[ωB97M-V//ωB97X-D3(BJ)] gas-phase protolysis Ti(N(CH3)2)4 + CH3OH → Ti(N(CH3)2)3(CH3O) + HN(CH3)2 (remark: this method missed its lab check on activation energies): activation enthalpy at 298 K relative to the separated reactants on the singlet surface = -7.1 kJ/mol
[ωB97M-V//PBE0-D3(BJ)] gas-phase reaction ZrCl3(NHMe) → ZrHCl3 + HN=CH2 (remark: not checked against measurements; the saddle lies below the separated products): one-step enthalpic barrier at 298 K = 180.6 kJ/mol, single-step Gibbs free energy barrier at 298 K and 1 bar = 184 kJ/mol, single-step Gibbs free energy barrier at 500 K and 1 bar = 185 kJ/mol, single-step Gibbs free energy barrier at 700 K and 1 bar = 187 kJ/mol
[ωB97M-V//PBE0-D3(BJ)] the gas-phase reaction Cr(Me-amd)3 + H2O → Cr(OH)(Me-amd)2 + HMe-amd, Me-amd: N,N'-dimethylacetamidinato (remark: not checked against measurements; the saddle lies below the separated products; a lower saddle may have been missed; the barrier from the reactants' complex may be much higher): one-step activation enthalpy at 298 K relative to the separated reactants = 22.6 kJ/mol, ΔG‡ (298 K, 1 bar), one step, relative to separated reactants = 79 kJ/mol, ΔG‡ (500 K, 1 bar), one step, relative to separated reactants = 115 kJ/mol, ΔG‡ (700 K, 1 bar), one step, relative to separated reactants = 150 kJ/mol
[ωB97M-V//ωB97X-D3(BJ)] homogeneous gas reaction in which IrCl(CO)3 oxidatively adds Si2H6 to afford Ir(SiH3)2Cl(CO)3 (remark: this method missed its lab check on activation energies): activation enthalpy at 298 K relative to the separated reactants on the singlet surface = 41.3 kJ/mol
[ωB97M(2)//PBE0-D3(BJ)] gas-phase reaction Cu(OiPr) → CuH + Me2CO (remark: not checked against measurements): one-step enthalpic barrier at 298 K = 97.2 kJ/mol
[PBE0-D3(BJ)] the gas-phase reaction Rh(Me-amd)(cod) + H2 → RhH(cod) + HMe-amd, Me-amd: N,N'-dimethylacetamidinato, cod: 1,5-cyclooctadiene (remark: not checked against measurements; the saddle lies below the separated products; oxidative addition wasn't searched): one-step activation enthalpy at 298 K relative to the separated reactants = 59.0 kJ/mol, ΔS‡ (298 K, 1 bar), one step, relative to separated reactants = -129 J/(mol K)
[PBE0-D3(BJ)//ωB97X-D3(BJ)] gas-phase reaction Hf(N(CH3)2)3Cp + HOSiH2OSiH2OH → Hf(OSiH2OSiH2OH)(N(CH3)2)3 + CpH, path: proton relay through the neighboring OH; second reactant: a molecular model of a pair of neighbouring silanols; surface modeled: silica (remark: not checked against measurements; the direct proton transfer may be lower): activation enthalpy at 298 K relative to the separated reactants on the singlet surface = 65.6 kJ/mol
[PW6B95-D3(BJ)//ωB97X-D3(BJ)] gas-phase ligand exchange RhCp(CO)2 + AlH3 → RhH(CO)2 + AlH2Cp (remark: not checked against measurements; the saddle lies below the separated products; part of the path wasn't followed, so the barrier may be higher): activation enthalpy at 298 K relative to the separated reactants on the singlet surface = 1.1 kJ/mol
[r2SCAN-D4//PBE0-D3(BJ)] gas-phase reaction WCl6 + H2O → WCl5(OH) + HCl (remark: not checked against measurements; the barrier from the reactants' complex may be much higher): one-step activation enthalpy at 298 K relative to the separated reactants = 79.6 kJ/mol
[r2SCAN+rVV10//PBE0-D3(BJ)] gas-phase reaction Al(CH3)BrCl → AlCl + CH3Br (remark: the same calculation in ωB97M-V missed its lab check on main-group barriers): enthalpy barrier at 298 K for one step = 399.1 kJ/mol
[ωB97M-V//ωB97X-D3(BJ)] gas-phase silyl group transfer between SiCl(CH3)3 and SiH4 producing CH3SiCl(CH3)SiH3 and CH4 (remark: not checked against measurements): activation enthalpy at 298 K relative to the separated reactants on the singlet surface = 315.6 kJ/mol
[PBE0-D3(BJ)] gas-phase reaction Mo(NEtMe)5 → MoH(NEtMe)4 + MeN=CHMe (remark: not checked against measurements): one-step enthalpic barrier at 298 K = 127.5 kJ/mol, entropy of activation at 298 K and 1 bar (one step) = -20 J/(mol K)